## freestanding (001)-oriented HfO₂ thin film 6 cation layers thick, cut from the ferroelectric orthorhombic Pca2_1 phase, polar c direction, ε_∥ = -1.5% (biaxial), each 25 Å² cell carrying 1 extra OH⁻ on its positive surface and 1 extra H⁺ on its negative surface
r2SCAN+rVV10 results
remark: not checked against measurements
average bond length in cation layer 1 from the positive polar surface: 2.072 angstrom
average bond length in cation layer 2 from the positive polar surface: 2.120 angstrom
average bond length in cation layer 3 from the positive polar surface: 2.119 angstrom
average bond length in cation layer 4 from the positive polar surface: 2.119 angstrom
average bond length in cation layer 5 from the positive polar surface: 2.119 angstrom
average bond length in cation layer 6 from the positive polar surface: 2.086 angstrom

## free-standing rock-salt (Fm-3m) MgO(110) slab with 10 cation layers, 2×2 cell, with 1 × (O replaced by 2 Cl) on each face per 50 Å² cell
r2SCAN+rVV10 results
remark: not checked against measurements
average bond length d_avg in cation layer 1 from the surface (mean of both sides of the slab): 2.108 angstrom
average bond length d_avg in cation layer 2 from the surface (mean of both sides of the slab): 2.054 angstrom
average bond length d_avg in cation layer 3 from the surface (mean of both sides of the slab): 2.090 angstrom
average bond length d_avg in cation layer 4 from the surface (mean of both sides of the slab): 2.093 angstrom
average bond length d_avg in cation layer 5 from the surface (mean of both sides of the slab): 2.093 angstrom